r²SCAN+rVV10 gives tetragonal Zn4Ba9N [I4/m] a formation energy per atom of -0.2 eV/atom. r2SCAN predicts that cubic BePt32 [Pm-3m] (no spin) has a formation energy per atom of 0.0 eV/atom. r²SCAN+rVV10 predicts that hexagonal InAuMg [P-62m] has a formation energy per atom of -0.4 eV/atom. r²SCAN+rVV10 gives hexagonal SnGaSr [P6_3/mmc] a formation energy per atom of -0.7 eV/atom. HSE06 gives triclinic W4Ta3La7O30 [P-1] a formation energy per atom of -3.1 eV/atom. r2SCAN predicts that Sc3MgAg4 [P4/mmm] has a formation energy per atom of -0.3 eV/atom. r2SCAN predicts that Gd8Lu7CrO24 [P-1] has a formation energy per atom of -3.7 eV/atom. r2SCAN predicts that orthorhombic Hf4N [Pmna] has a formation energy per atom of -0.8 eV/atom. r²SCANh gives monoclinic Sn11YbBa4O16 [Pm] (no spin) a formation energy per atom of -1.9 eV/atom. r2SCAN gives Zr3MoC4 [Pm-3m] a formation energy per atom of -0.7 eV/atom. r2SCAN gives triclinic Nb15IrS32 [P1] a formation energy per atom of -1.1 eV/atom. r2SCAN gives tetragonal Zn2Pd2Sr [I4/mmm] a formation energy per atom of -0.6 eV/atom. r²SCAN+rVV10 predicts that OsSi2 [Cmce] has a formation energy per atom of -0.5 eV/atom. As measured, it has a formation enthalpy of -24.6 kcal/mol, or -0.356 eV/atom (298 K). r²SCAN+U predicts that orthorhombic VScO3 [Ibca] has a formation energy per atom of -3.2 eV/atom. r²SCAN+rVV10 gives monoclinic MgXe7I8F56 [C2/m] a formation energy per atom of -1.5 eV/atom. r2SCAN predicts that hexagonal Zr5CSb3 [P6_3/mcm] has a formation energy per atom of -0.9 eV/atom. r²SCAN+U+rVV10 predicts that trigonal Ni3O5H4 [P-3m1] has a formation energy per atom of -1.2 eV/atom. r2SCAN predicts that orthorhombic PdTa4 [Fmmm] has a formation energy per atom of -0.1 eV/atom. r²SCAN+rVV10 predicts that Ba3Ag2S4 [C2/m] has a formation energy per atom of -1.7 eV/atom. PBEsol gives Y2Ir2Ga [Immm] a formation energy per atom of -0.8 eV/atom. r²SCANh gives rhombohedral GaCd16Bi7Sb8O48 [R3] a formation energy per atom of -1.4 eV/atom. r2SCAN gives Pr2Pa2O7 [Fd-3m] a formation energy per atom of -3.8 eV/atom. r2SCAN predicts that LaPd3O4 [Pm-3n] has a formation energy per atom of -1.6 eV/atom. r2SCAN predicts that trigonal Ag2Mg7 [P-3m1] has a formation energy per atom of -0.1 eV/atom.